Computed values

Within GGA-PBEsol, the neutral point defect V_Rh in ScHfIrRh (space group F-43m, No. 216) (32-atom supercell, referenced to the pure elements) is found to have a defect formation energy of 1.49 eV.